{"formula": "HF/Si(100) at a coverage of 0.8 HF per nm², starting from the clean p(2×2) buckled-dimer surface", "case": "reaction HF(g) → HF(surface, split or whole), periodic surface cell, 1.18 nm² in area", "xc": "RPA@PBEsol//r2SCAN+rVV10", "remark": "r2SCAN+rVV10 missed its lab check on metals", "ΔEr averaged over coverage from 0 to this value [eV]": -2.91}
{"formula": "initially bare Ir(111), after adsorbing 11.8 N per nm²", "case": "reaction NH3(g) → N(surface) + 3/2 H2(g), 0.76 nm² cell", "xc": "r2SCAN+rVV10", "remark": "this method missed its lab check", "ΔEr averaged over coverage from 0 to this value [eV]": 1.46}
{"formula": "F-containing a-HfO2 after O → 2 F exchange at 0.8 O/nm² (rearranged structure)", "case": "reaction O(surface) + F2(g) → 2 F(surface) + 1/2 O2(g), periodic surface cell, 1.20 nm² in area", "xc": "r2SCAN+rVV10", "remark": "not checked against measurements; one patch of a glass that a learned potential made", "ΔEr averaged over coverage from 0 to this value [eV]": -4.78}
{"formula": "a-Si3N4 with mixed NH2/NH termination (restructured, 0.9 NH2 groups/nm² exchanged for Br)", "case": "reaction NH2(surface) + 1/2 Br2(g) → Br(surface) + 1/2 N2(g) + H2(g), periodic surface cell, 1.16 nm² in area", "xc": "r2SCAN+rVV10", "remark": "not checked against measurements; its edge-sharing tetrahedra may be unusually reactive; one patch of a glass that a learned potential made", "ΔEr averaged over coverage from 0 to this value [eV]": -0.05}
{"formula": "monolayer MoS2, after replacing 5.7 S per nm² by F", "case": "reaction S(surface) + HF(g) + 1/2 H2(g) → F(surface) + H2S(g), 1.40 nm² cell", "xc": "HSE06//r2SCAN+rVV10", "remark": "not checked against measurements; a rebuilt layer, which a real surface needn't reach", "ΔEr averaged over coverage from 0 to this value [eV]": 1.67, "mean energy of reaction for raising the coverage from 2.9 per nm² to this value [eV]": 1.21}
{"formula": "initially bare wurtzite ZnO(10-10) after substituting 2 Br for each of 3.0 O per nm²", "case": "reaction O(surface) + 2 HBr(g) → 2 Br(surface) + H2O(g), periodic surface cell, 1.34 nm² in area", "xc": "r2SCAN+rVV10", "remark": "not checked against measurements; a rebuilt layer, which a real surface needn't reach", "ΔEr averaged over coverage from 0 to this value [eV]": -2.79, "mean energy of reaction for raising the coverage from 1.5 per nm² to this value [eV]": -2.78}
{"formula": "rearranged form of bare β-Ga2O3(010), after adsorbing 2.9 H per nm²", "case": "reaction H(g) → H(surface), 1.37 nm² cell", "xc": "RPBE//r2SCAN+rVV10", "remark": "not checked against measurements; a rebuilt layer, which a real surface needn't reach", "ΔEr averaged over coverage from 0 to this value [eV]": -2.72}
{"formula": "Cl/Mo(100) with 10.1 Cl atoms nm⁻² adsorbed on the originally clean surface", "case": "reaction Cl(g) → Cl(surface), periodic surface cell, 0.79 nm² in area", "xc": "RPBE//r2SCAN+rVV10", "remark": "r2SCAN+rVV10 missed its lab check; r2SCAN+rVV10's magnetism here may be an artefact", "ΔEr averaged over coverage from 0 to this value [eV]": -3.58}
{"formula": "initially bare α-Al2O3(0001), after replacing 10.2 O per nm² by 2 F each", "case": "reaction O(surface) + F2(g) → 2 F(surface) + 1/2 O2(g), 1.37 nm² cell", "xc": "rev-vdW-DF2//r2SCAN+rVV10", "remark": "not checked against measurements; a rebuilt layer, which a real surface needn't reach", "ΔEr averaged over coverage from 0 to this value [eV]": -4.91}
{"formula": "H/Ge(100), coverage 1.6 H nm⁻², adsorbed on the clean p(2×2) buckled-dimer reconstruction", "case": "reaction 1/2 H2(g) → H(surface), periodic surface cell, 1.28 nm² in area", "xc": "RPBE//r2SCAN+rVV10", "remark": "r2SCAN+rVV10 missed its lab check on metals", "ΔEr averaged over coverage from 0 to this value [eV]": -0.34}
{"formula": "clean RuAl(110) surface after uptake of 23.9 F atoms/nm²", "case": "reaction HF(g) → F(surface) + 1/2 H2(g), periodic surface cell, 1.00 nm² in area", "xc": "r2SCAN+rVV10", "remark": "this method missed its lab check; a rebuilt layer, which a real surface needn't reach; r2SCAN+rVV10's magnetism here may be an artefact", "ΔEr averaged over coverage from 0 to this value [eV]": -1.44}
{"formula": "pristine a-InGaZnO4 after substitution of S for 0.9 O/nm²", "case": "reaction O(surface) + H2S(g) → S(surface) + H2O(g), periodic surface cell, 1.16 nm² in area", "xc": "RPBE//r2SCAN+rVV10", "remark": "not checked against measurements; one patch of a glass that a learned potential made", "ΔEr averaged over coverage from 0 to this value [eV]": -1.37}
{"formula": "initially bare Cu(110), after adsorbing 1.4 F per nm²", "case": "reaction 1/2 F2(g) → F(surface), 0.72 nm² cell", "xc": "rev-vdW-DF2//r2SCAN+rVV10", "remark": "r2SCAN+rVV10 missed its lab check", "ΔEr averaged over coverage from 0 to this value [eV]": -3.14}
{"formula": "Ru(0001), with a quarter layer of O in hcp hollows (2×2), after adsorbing 23.8 F per nm²", "case": "reaction HF(g) → F(surface) + 1/2 H2(g), 1.01 nm² cell", "xc": "rev-vdW-DF2//r2SCAN+rVV10", "remark": "r2SCAN+rVV10 missed its lab check; a rebuilt layer, which a real surface needn't reach", "ΔEr averaged over coverage from 0 to this value [eV]": 0.37}
{"formula": "initially bare bixbyite In2O3(111), after replacing 10.1 O per nm² by S", "case": "reaction O(surface) + H2S(g) → S(surface) + H2O(g), periodic surface cell, 1.78 nm² in area", "xc": "r2SCAN+rVV10", "remark": "not checked against measurements; a rebuilt layer, which a real surface needn't reach", "ΔEr averaged over coverage from 0 to this value [eV]": -0.58, "mean energy of reaction for raising the coverage from 6.8 per nm² to this value [eV]": -0.11}
{"formula": "surface obtained by adsorbing 1.5 HF per nm² on the bare (111) face of bixbyite-structured Y2O3", "case": "reaction HF(g) → HF(surface, split or whole), periodic surface cell, 1.94 nm² in area", "xc": "rev-vdW-DF2//r2SCAN+rVV10", "remark": "not checked against measurements", "ΔEr averaged over coverage from 0 to this value [eV]": -2.74, "mean energy of reaction for raising the coverage from 0.5 per nm² to this value [eV]": -2.69}
{"formula": "H/W(110) with 1.2 H atoms nm⁻² adsorbed on the originally clean surface", "case": "reaction H(g) → H(surface), periodic surface cell, 0.85 nm² in area", "xc": "r2SCAN+rVV10", "remark": "this method missed its lab check", "ΔEr averaged over coverage from 0 to this value [eV]": -3.18}
{"formula": "clean InP(110) surface after uptake of 2.7 Cl atoms/nm²", "case": "reaction Cl(g) → Cl(surface), periodic surface cell, 1.47 nm² in area", "xc": "rev-vdW-DF2//r2SCAN+rVV10", "remark": "r2SCAN+rVV10 missed its lab check on metals; a rebuilt layer, which a real surface needn't reach", "ΔEr averaged over coverage from 0 to this value [eV]": -3.14}
{"formula": "initially bare Al(110), after adsorbing 8.9 Cl per nm²", "case": "reaction Cl(g) → Cl(surface), 0.90 nm² cell", "xc": "rev-vdW-DF2//r2SCAN+rVV10", "remark": "r2SCAN+rVV10 missed its lab check; a rebuilt layer, which a real surface needn't reach", "ΔEr averaged over coverage from 0 to this value [eV]": -3.71}
{"formula": "(100)-(2×1) Si0.5Ge0.5 with a single H on each dimer atom, after trading 4.9 H per nm² for Br", "case": "reaction H(surface) + 1/2 Br2(g) → Br(surface) + 1/2 H2(g), periodic surface cell, 1.23 nm² in area", "xc": "rev-vdW-DF2//r2SCAN+rVV10", "remark": "r2SCAN+rVV10 missed its lab check on metals; one random arrangement of the alloy", "ΔEr averaged over coverage from 0 to this value [eV]": -1.32}
{"formula": "Cl/Ni(111) with 4.8 Cl atoms nm⁻² adsorbed on the originally clean surface", "case": "reaction HCl(g) → Cl(surface) + 1/2 H2(g), periodic surface cell, 0.62 nm² in area", "xc": "RPBE//r2SCAN+rVV10", "remark": "r2SCAN+rVV10 missed its lab check; its electronic state is in doubt", "ΔEr averaged over coverage from 0 to this value [eV]": -0.79}
{"formula": "initially bare monoclinic ZrO2(-111), after adsorbing 10.5 HBr per nm²", "case": "reaction HBr(g) → HBr(surface, split or whole), 1.33 nm² cell", "xc": "rev-vdW-DF2//r2SCAN+rVV10", "remark": "not checked against measurements; a rebuilt layer, which a real surface needn't reach", "ΔEr averaged over coverage from 0 to this value [eV]": -0.84, "mean energy of reaction for raising the coverage from 6.8 per nm² to this value [eV]": -0.09}
{"formula": "siloxane-bridged (0001) surface of α-quartz SiO2, initially bare, after substitution of 2 Cl for each of 1.4 O atoms per nm²", "case": "reaction O(surface) + Cl2(g) → 2 Cl(surface) + 1/2 O2(g), periodic surface cell, 1.44 nm² in area", "xc": "r2SCAN+rVV10", "remark": "not checked against measurements; a rebuilt layer, which a real surface needn't reach", "ΔEr averaged over coverage from 0 to this value [eV]": 0.81}
{"formula": "Br/Au(100) with 5.9 Br atoms nm⁻² adsorbed on the originally clean surface", "case": "reaction Br(g) → Br(surface), periodic surface cell, 1.34 nm² in area", "xc": "r2SCAN+rVV10", "remark": "this method missed its lab check", "ΔEr averaged over coverage from 0 to this value [eV]": -2.64}
{"formula": "anatase TiO2(101) after O-to-Cl exchange of 1.7 O atoms/nm² (2 Cl per O removed), starting from the clean surface", "case": "reaction O(surface) + 2 HCl(g) → 2 Cl(surface) + H2O(g), periodic surface cell, 1.16 nm² in area", "xc": "r2SCAN+rVV10", "remark": "not checked against measurements", "ΔEr averaged over coverage from 0 to this value [eV]": -1.03, "mean energy of reaction for raising the coverage from 0.9 per nm² to this value [eV]": -1.03}
{"formula": "GaN(0001), with OH on three in four of the top Ga atoms and H2O on the rest, after adsorbing 1.9 HCl per nm²", "case": "reaction HCl(g) → HCl(surface, split or whole), 1.05 nm² cell", "xc": "HSE06//r2SCAN+rVV10", "remark": "not checked against measurements; a rebuilt layer, which a real surface needn't reach; the polar slab has an unscreened field; the starting surface has a lower form", "ΔEr averaged over coverage from 0 to this value [eV]": -1.21, "mean energy of reaction for raising the coverage from 1.0 per nm² to this value [eV]": -1.22}